DFT results

r2SCAN+U run on monoclinic lutetium molybdenum oxide LuMoO4 in No. 15 finished: volume = 11.7 Å³/atom